{"formula": "Rb₄HICl₂", "sg": "Cmmm", "xc": "rSCAN", "remark": "doubtful: it includes the strain energy of another functional's geometry", "mixing enthalpy with respect to Cmmm Rb₄HCl₃ and Cmmm Rb₄HI₃ [meV per atom]": 2.694}